Calculated properties

Crystal, Space group, Functional, Average distance between Cd and its 7 nearest neighbours [angstrom]
CdSnBeSe3, P2_1/m, GGA-PBEsol, 3.084